Calculated properties

Cl occupying the oxygen site in a-InGaZnO₄ cooled from the melt at 270 K/ps, site mean / HSE (remark: a learned potential made the glass; not checked against measurements; some of its traps are shallow in r2SCAN, and may ionise in a larger cell) / transition level ε(1+/1-) measured down from the CBM: -0.52 eV